Simulation summary

Compound & Functional & Remark & Reverse activation barrier from the local minimum immediately after the transition state [eV] \\
\hline
SiCl3N(CH3)2* → SiCl2N(CH3)2* + Cl* reaction on TiSi(210) & non-spin-polarized r2SCAN+rVV10//rev-vdW-DF2 in VASP & the same calculation in rev-vdW-DF2 missed its lab check; these minima needn't be the lowest & 1.302 \\